Within LDA, Ru2AsO (Pmm2) (remark: doubtful) is found to have an E$_{form}$ of 0.04 eV/atom.

Within PBEsol, Ni2Cu (I4/mmm) is found to have an E$_{form}$ of 0.59 eV/atom.

Hf2Nb3CN4 (Immm) was studied in PBE, where its E$_{form}$ equals -1.35 eV/atom.

Zn$_2$V$_2$Ta$_2$O$_9$ (No. 165) was studied in PBE+U, where its E$_{form}$ equals -2.61 eV/atom.

Within r2SCAN, SnWO$_5$ (No. 6) (remark: doubtful: it includes the strain energy of another functional's geometry) is found to have an E$_{form}$ of -1.95 eV/atom.

WTiS$_3$Se (No. 156) was studied in PBE+D3(BJ), where its E$_{form}$ equals -1.02 eV/atom.

MgCdPI (No. 156) was studied in LDA, where its E$_{form}$ equals -0.52 eV/atom.

ZrAlN (No. 157) was studied in MACE-MPA-0 (machine-learned potential), where its E$_{form}$ equals -0.81 eV/atom.